Crystal, Symmetry, Case, Theory, Remark, Result
tetragonal MoSi2, #139, "vacancy-mediated bismuth diffusion, substitutional on the Si site, paired with V_Si", RPBE on r²SCAN geometries, not checked against measurements; activation energies built on it missed their lab check, "migration barrier within the (001) plane 0.98 eV; upper-bound activation energy for migration in three dimensions 1.89 eV; peak energy of the highest impurity–vacancy exchange step, measured from the most strongly bound impurity–vacancy pair 0.36 eV"
additional S atom in a-Ti35Al15N50, -, avg. across cells, r²SCAN on a learned potential's geometries, an unconverged hop may be higher; one hop may have a higher saddle; a learned potential made the glass, mean jump distance along the easiest infinite diffusion path 1.3 Å
the reaction Rh(C2H4)2(acac)* → Rh(C2H4)2* + acac* on Rh(111) precovered with 10.2 O per nm², -, "1.57 nm² cell, acac: acetylacetonate", harmonic transition-state theory on optB88-vdW//rev-vdW-DF2, "the same calculation in rev-vdW-DF2 missed its lab check on clean surfaces' barriers; may be too fast, as any rise to the separated fragments isn't counted", "log10(reaction probability per collision from the gas) at 300 °C, site blocking by the layer ignored -4.3"
"bare, unpassivated (001) surface of the monoclinic polymorph of HfO2", -, "N atom (bonded to N and O) of intact adsorbed N2O, adsorbate coverage of 0.95 per nm²", r²SCAN on r²SCAN+rVV10 geometries, "the surface is metastable, as it has a lower form; less sure, as electrons probably drifted into a level that the hole pulls down", "Bader charge on core-ionised N, counting the hole's positive charge -0.14 e; change in adsorbate Bader electron population from the ground state to the core-hole state (overestimates electron transfer) 0.51"